Computed values

PBEsol run on SbAs2Se6(1 1 0) slab in No. 15, 15.8 Å thick finished: average nearest-neighbor distance ⟨d_NN⟩ = 2.504 angstrom, slab thickness d between the centres of the outermost atoms = 14.82 angstrom, minimum nearest-neighbour distance = 2.362 angstrom
r2SCAN run on ReOF2, bismuth atom occupying a rhenium lattice site in a sheet, 1 out of 8 (remark: doubtful) finished: conduction band minimum below the vacuum level = 6.81 eV
PET-OMat-S (machine-learned potential) run on Mn4AlGa3Ge4 in No. 107 finished: bulk modulus K = 108 GPa
r2SCAN run on Cs2NpBr6(1 1 1) slab in No. 225, 12.7 Å thick (remark: doubtful) finished: work function = 5.30 eV